Computed values

The reaction N (adatom) + Si (top layer) → N (top layer) + Si (adatom) (incorporation of an adatom) on clean Si(001)-2x1 (2.36 nm² simulation cell) was studied in r2SCAN+rVV10 (remark: not checked against measurements), where its reaction energy for incorporation (negative = exothermic) equals -0.40 eV.